Relaxed structures from a DFT study of octafluorocyclobutane adsorbed on Si(100)-(2×1), with one NH2 and one H on each dimer, and every NH2 on the same side of the row

They can include metastable forms and reference structures, such as a clean host or a free molecule. Learned potentials proposed many of the starting structures, and made any amorphous part.

A slab (C4F8H28N4Si56), relaxed in r2SCAN+rVV10 with the first 32 atoms held:
100
Lattice="10.8715 0 0 0 10.8715 0 0 0 32" pbc="T T F"
H 0.806 0.806 5.006
H 6.239 0.804 5
H 1.912 1.912 5.006
H 7.35 1.914 5
H 3.524 3.524 5.006
H 8.957 3.522 5
H 4.63 4.63 5.006
H 10.068 4.632 5
H 0.804 6.239 5
H 6.242 6.242 5.006
H 7.348 7.348 5.006
H 1.914 7.35 5
H 3.522 8.957 5
H 8.959 8.959 5.006
H 4.632 10.068 5
H 10.066 10.066 5.006
Si 0 0 5.928
Si 5.436 0 5.928
Si 2.718 2.718 5.928
Si 8.154 2.718 5.928
Si 0 5.436 5.928
Si 5.436 5.436 5.928
Si 2.718 8.154 5.928
Si 8.154 8.154 5.928
Si 4.077 1.359 7.287
Si 9.513 1.359 7.287
Si 1.359 4.077 7.287
Si 6.795 4.077 7.287
Si 4.077 6.795 7.287
Si 9.513 6.795 7.287
Si 1.359 9.513 7.287
Si 6.795 9.513 7.287
Si 8.134 0.023 8.644
Si 5.459 2.697 8.644
Si 10.849 2.739 8.645
Si 8.175 5.413 8.643
Si 2.695 5.462 8.643
Si 0.025 8.132 8.644
Si 5.41 8.177 8.643
Si 2.74 10.848 8.644
Si 1.358 1.356 9.922
Si 4.079 4.084 9.918
Si 6.79 6.794 9.918
Si 9.519 9.515 9.921
Si 6.797 1.36 10.079
Si 9.512 4.075 10.081
Si 1.362 6.798 10.084
Si 4.073 9.511 10.084
Si 2.721 2.721 11.228
Si 5.436 5.437 11.246
Si 8.155 8.152 11.225
Si 0.01 10.865 11.251
Si 8.161 2.71 11.482
Si 0.008 5.429 11.474
Si 2.725 8.147 11.493
Si 5.443 10.866 11.474
Si 9.605 1.295 12.735
Si 4.012 1.436 12.707
Si 1.454 4.015 12.724
Si 6.727 4.144 12.725
Si 4.17 6.732 12.749
Si 9.441 6.863 12.705
Si 6.889 9.449 12.718
Si 1.294 9.577 12.749
Si 2.221 0.525 13.928
Si 4.929 3.222 13.937
Si 7.654 5.94 13.931
Si 10.349 8.649 13.934
Si 0.525 2.243 13.97
Si 3.238 4.947 13.979
Si 5.975 7.674 13.971
Si 8.671 10.388 13.971
H 2.65 0.208 15.326
H 5.305 2.83 15.334
H 8.043 5.567 15.33
H 10.682 8.222 15.327
N 8.355 0.002 15.615
N 0.228 2.729 15.619
N 2.905 5.413 15.628
N 5.718 8.183 15.618
H 7.848 0.869 15.736
H 10.597 3.598 15.745
H 2.34 6.246 15.733
H 5.216 9.053 15.744
H 10.691 2.023 16.22
H 2.511 4.682 16.21
H 5.331 7.489 16.247
F 2.412 8.582 16.151
H 7.95 10.165 16.215
F 0.469 10.341 16.876
C 2.414 8.981 17.423
F 0.913 7.124 17.791
F 3.665 9.268 17.812
C 1.403 10.126 17.808
F 1.961 0.405 18.177
C 1.689 8.015 18.426
F 10.418 9.064 19.026
C 0.867 9.23 18.986
F 2.477 7.395 19.302
F 1.319 9.638 20.178

A slab (C4F8H28N4Si56), relaxed in r2SCAN+rVV10 with the first 32 atoms held:
100
Lattice="10.8715 0 0 0 10.8715 0 0 0 32" pbc="T T F"
H 0.806 0.806 5.006
H 6.239 0.804 5
H 1.912 1.912 5.006
H 7.35 1.914 5
H 3.524 3.524 5.006
H 8.957 3.522 5
H 4.63 4.63 5.006
H 10.068 4.632 5
H 0.804 6.239 5
H 6.242 6.242 5.006
H 7.348 7.348 5.006
H 1.914 7.35 5
H 3.522 8.957 5
H 8.959 8.959 5.006
H 4.632 10.068 5
H 10.066 10.066 5.006
Si 0 0 5.928
Si 5.436 0 5.928
Si 2.718 2.718 5.928
Si 8.154 2.718 5.928
Si 0 5.436 5.928
Si 5.436 5.436 5.928
Si 2.718 8.154 5.928
Si 8.154 8.154 5.928
Si 4.077 1.359 7.287
Si 9.513 1.359 7.287
Si 1.359 4.077 7.287
Si 6.795 4.077 7.287
Si 4.077 6.795 7.287
Si 9.513 6.795 7.287
Si 1.359 9.513 7.287
Si 6.795 9.513 7.287
Si 8.132 0.026 8.642
Si 5.459 2.699 8.644
Si 10.845 2.741 8.643
Si 8.172 5.413 8.645
Si 2.699 5.458 8.644
Si 0.026 8.132 8.642
Si 5.413 8.173 8.645
Si 2.741 10.845 8.642
Si 1.354 1.354 9.912
Si 4.084 4.083 9.926
Si 6.788 6.788 9.927
Si 9.516 9.517 9.914
Si 6.797 1.363 10.08
Si 9.507 4.077 10.083
Si 1.365 6.797 10.08
Si 4.074 9.505 10.082
Si 2.72 2.709 11.219
Si 8.161 8.152 11.222
Si 0.005 10.866 11.241
Si 5.436 5.436 11.269
Si 8.155 2.715 11.491
Si 0.005 5.435 11.469
Si 2.729 8.138 11.492
Si 5.444 10.863 11.466
Si 9.595 1.286 12.731
Si 4 1.414 12.699
Si 1.433 3.995 12.701
Si 9.449 6.872 12.708
Si 6.887 9.445 12.708
Si 1.294 9.578 12.726
Si 6.73 4.144 12.758
Si 4.155 6.721 12.773
Si 2.206 0.513 13.924
Si 4.909 3.201 13.925
Si 7.666 5.958 13.938
Si 10.364 8.661 13.936
Si 0.495 2.24 13.961
Si 3.198 4.9 13.97
Si 5.974 7.678 13.97
Si 8.665 10.38 13.967
H 2.6 0.142 15.322
H 5.22 2.775 15.324
H 8.094 5.645 15.336
H 10.735 8.271 15.335
N 0.003 2.792 15.526
N 8.317 0.004 15.605
N 2.664 5.118 15.622
N 5.742 8.216 15.618
H 7.756 0.844 15.677
H 5.153 9.028 15.747
H 1.94 5.808 15.779
H 0.687 3.329 16.046
H 10.402 2.128 16.124
F 7.68 3.151 16.2
H 7.892 10.159 16.183
H 3.377 5.214 16.333
H 5.495 7.515 16.305
F 5.833 5.05 16.757
C 7.599 3.494 17.485
F 6.263 1.457 17.664
C 6.54 4.615 17.812
F 8.811 3.76 17.974
F 4.503 3.355 18.273
C 6.782 2.472 18.364
F 7.04 5.656 18.478
C 5.741 3.599 18.71
F 7.45 2.006 19.42
F 5.716 3.93 20.003

A slab (C4F8H28N4Si56), relaxed in r2SCAN+rVV10 with the first 32 atoms held:
100
Lattice="10.8715 0 0 0 10.8715 0 0 0 32" pbc="T T F"
H 0.806 0.806 5.006
H 6.239 0.804 5
H 1.912 1.912 5.006
H 7.35 1.914 5
H 3.524 3.524 5.006
H 8.957 3.522 5
H 4.63 4.63 5.006
H 10.068 4.632 5
H 0.804 6.239 5
H 6.242 6.242 5.006
H 7.348 7.348 5.006
H 1.914 7.35 5
H 3.522 8.957 5
H 8.959 8.959 5.006
H 4.632 10.068 5
H 10.066 10.066 5.006
Si 0 0 5.928
Si 5.436 0 5.928
Si 2.718 2.718 5.928
Si 8.154 2.718 5.928
Si 0 5.436 5.928
Si 5.436 5.436 5.928
Si 2.718 8.154 5.928
Si 8.154 8.154 5.928
Si 4.077 1.359 7.287
Si 9.513 1.359 7.287
Si 1.359 4.077 7.287
Si 6.795 4.077 7.287
Si 4.077 6.795 7.287
Si 9.513 6.795 7.287
Si 1.359 9.513 7.287
Si 6.795 9.513 7.287
Si 8.134 0.023 8.645
Si 5.459 2.696 8.643
Si 10.849 2.739 8.645
Si 8.176 5.412 8.643
Si 2.694 5.462 8.643
Si 0.023 8.132 8.645
Si 5.41 8.177 8.643
Si 2.739 10.848 8.644
Si 1.357 1.355 9.923
Si 4.078 4.082 9.915
Si 6.791 6.793 9.916
Si 9.517 9.515 9.924
Si 6.798 1.36 10.08
Si 9.512 4.075 10.081
Si 1.359 6.797 10.084
Si 4.072 9.51 10.083
Si 2.72 2.721 11.226
Si 5.438 5.434 11.24
Si 8.151 8.151 11.228
Si 0.008 10.865 11.255
Si 8.162 2.71 11.483
Si 0.006 5.429 11.477
Si 2.721 8.147 11.492
Si 5.442 10.864 11.471
Si 9.605 1.295 12.74
Si 4.012 1.434 12.702
Si 1.452 4.013 12.724
Si 6.727 4.145 12.724
Si 4.168 6.728 12.737
Si 9.436 6.862 12.709
Si 6.882 9.447 12.72
Si 1.293 9.576 12.754
Si 2.227 0.522 13.931
Si 4.93 3.218 13.932
Si 7.647 5.943 13.935
Si 10.34 8.652 13.936
Si 0.529 2.24 13.974
Si 3.242 4.945 13.971
Si 5.96 7.673 13.971
Si 8.661 10.39 13.972
H 2.671 0.195 15.323
H 5.305 2.826 15.329
H 8.035 5.568 15.333
H 10.664 8.225 15.331
N 8.326 0 15.613
N 0.234 2.741 15.619
N 2.921 5.42 15.618
N 5.666 8.174 15.616
H 7.811 0.864 15.726
H 10.607 3.615 15.735
H 2.387 6.273 15.726
H 5.144 9.034 15.73
H 10.693 2.044 16.227
H 2.506 4.705 16.205
H 5.268 7.471 16.226
F 2.268 8.565 16.241
H 7.909 10.161 16.202
F 0.463 10.503 16.774
C 2.204 8.934 17.525
F 0.994 6.824 17.775
C 1.119 10.036 17.835
F 3.428 9.232 17.971
F 9.995 8.672 18.145
C 1.42 7.911 18.428
F 1.598 0.176 18.564
C 0.303 8.989 18.683
F 2.083 7.554 19.53
F 0.149 9.323 19.966
